Calculations on the Al adatom on Al/Y-terminated C15 Al2Y(111) (most stable termination, unreconstructed) with PBEsol (remark: the same calculation in r2SCAN missed its lab check on pure metals' adatoms; this ideal face wouldn't be stable in equilibrium) yield a barrier height for migration of 0.27 eV and a diffusion activation energy Q = E$_{f}$ + E$_{m}$, stoichiometric crystal at 300 °C of 1.37 eV.
With optB88-vdW//rev-vdW-DF2, we obtain for splitting of Al(CH$_{2}$CHCH$_{2}$)(C$_{2}$H$_{5}$)$_{2}$* into Al(CH$_{2}$CHCH$_{2}$)(C$_{2}$H$_{5}$)* + C$_{2}$H$_{5}$* on the mixed aluminum/cobalt-terminated CoAl(110) surface (remark: the same calculation in rev-vdW-DF2 missed its lab check; close to its periodic image, so may depend on the cell's size; the barrier may be far too high, as the path may not begin at the reactant's lowest pose; the path may not begin at the reactant's pose) an energy of the activated complex relative to the reactant in the gas phase of -2.29 eV.